{"formula": "NbCoSn half-Heusler", "case": "at T = 300 K", "xc": "r²SCAN", "frequency at which the normalised accumulated lattice thermal conductivity reaches 50% [cm^-1]": 95, "frequency at which the normalised accumulated lattice thermal conductivity reaches 90% [cm^-1]": 194}
{"formula": "Cs₃(B₁₂H₁₂)Cl", "sg": "R-3m", "case": "at T = 300 K", "xc": "r²SCAN", "frequency at which the normalised accumulated lattice thermal conductivity reaches 50% [cm^-1]": 27, "frequency at which the normalised accumulated lattice thermal conductivity reaches 90% [cm^-1]": 62}
{"formula": "Cu₂InAlSe₄", "sg": "I-42m", "case": "at T = 300 K", "xc": "r²SCAN", "frequency at which the normalised accumulated lattice thermal conductivity reaches 50% [cm^-1]": 25, "frequency at which the normalised accumulated lattice thermal conductivity reaches 90% [cm^-1]": 59}
{"formula": "Sn₃Se₂S₂", "sg": "C2/m", "case": "at T = 300 K", "xc": "r2SCAN+rVV10", "frequency at which the normalised accumulated lattice thermal conductivity reaches 50% [cm^-1]": 34, "frequency at which the normalised accumulated lattice thermal conductivity reaches 90% [cm^-1]": 117}
{"formula": "NiCr₂TiO₆", "sg": "R3", "case": "at T = 300 K", "xc": "r2SCAN+U", "frequency at which the normalised accumulated lattice thermal conductivity reaches 50% [cm^-1]": 88, "frequency at which the normalised accumulated lattice thermal conductivity reaches 90% [cm^-1]": 204}
{"formula": "Na₄Ga₃Ge₃O₁₂Cl sodalite", "case": "at T = 300 K", "xc": "r²SCAN", "frequency at which the normalised accumulated lattice thermal conductivity reaches 50% [cm^-1]": 37, "frequency at which the normalised accumulated lattice thermal conductivity reaches 90% [cm^-1]": 91}
{"formula": "MnP-type nickel germanide", "case": "at T = 300 K", "xc": "r²SCAN", "frequency at which the normalised accumulated lattice thermal conductivity reaches 50% [cm^-1]": 78, "frequency at which the normalised accumulated lattice thermal conductivity reaches 90% [cm^-1]": 175}
{"formula": "PdCrF₆", "sg": "P-1", "case": "at T = 300 K", "xc": "r2SCAN+U", "frequency at which the normalised accumulated lattice thermal conductivity reaches 50% [cm^-1]": 73, "frequency at which the normalised accumulated lattice thermal conductivity reaches 90% [cm^-1]": 171}